First-principles data

(0 1 0) Sr4BaO5 surface (No. 12), film thickness 5.5 Å by HISS → calculated band gap 2.63 eV
CsY2F7 (Cmmm) by r2SCANh → calculated widest gap in the density of states around EF 8.498 eV, calculated highest occupied to lowest unoccupied eigenvalue gap 8.498 eV
Rb2TeBr3ClI2 (Cm) by DFT-PBEsol → volume per atom 36.5 Å^3/atom
Ba4GeTeIBr (No. 10) by DFT (LDA) (remark: doubtful: it includes the strain energy of another functional's geometry) → E_f -1.53 eV per atom
(10-10) Al5CuY3 surface (No. 189), film thickness 18.1 Å by DFT-r2SCAN → E_vac − EF 3.31 eV
CuMgAs, slab cut parallel to the (11-20) plane, slab thickness of about 8 Å, indexed in the ordered cell, Mg atoms nearest the surface replaced with Hg by DFT-r2SCAN → CBM depth below vacuum 4.39 eV
(1 1 0) Pd3Pt5 surface (No. 123), film thickness 7.8 Å by DFT-HSE06 → electronic DOS in a window of about ±0.2 eV centered on the Fermi energy 0.962 states/eV per atom
NiMnPdFe (No. 12) by PBEsol+DMFT → largest persistent d-electron local moment in the paramagnet 2.781 μB, maximum equal-time d-shell moment 3.190 μB
isoferroplatinum (Pt3Fe), Si dopant on a Fe site, 1 of 8 replaced by TM (remark: not the ground state) → electronic DOS in a window of about ±0.4 eV centered on the Fermi energy 0.932 states/eV per atom, spin polarisation in the vicinity of the Fermi level -30.69 %, M_tot per cell 31.19 μB, largest local spin magnetic moment μ_spin 3.299 μB
(0001) Au2Co3Ta2 surface (No. 166), film thickness 6.6 Å by DFT-r2SCAN → nearest-neighbor distance averaged over all atoms 2.512 angstrom, distance between the top and bottom atomic planes of the slab 5.216 angstrom, smallest interatomic separation 2.440 angstrom
NaSeAsS (No. 9), Mg dopant on a Na site, 1 of 8 replaced by DFT-PBEsol → substitution energy -0.51 eV
Al5Pd (No. 140), neutral N interstitial, periodic cell with 48 atoms by revTPSS → electronic DOS in a window of about ±0.4 eV centered on the Fermi energy 0.267 states/eV per atom
Cu4ZnHgSn2Se6Te2 (Cm) by DFT-r2SCAN → E_f -0.35 eV per atom
InGa4Sb5 (I-4), (100) surface, 19.6 Å film by DFT-PBEsol → CBM depth below vacuum 4.10 eV
AlGaBAs3 (No. 6), Si dopant on an As site (site 6 of 6), 1 of 24 replaced by DFT-HSE06 → calculated widest gap in the density of states around EF 0.966 eV, calculated highest occupied to lowest unoccupied eigenvalue gap 0.000 eV
Zn4AuIr2 (No. 65), Al dopant on a Zn site (11-fold site), 1 of 16 replaced by r2SCAN+SOC → electronic DOS in a window of about ±0.4 eV centered on the Fermi energy 0.278 states/eV per atom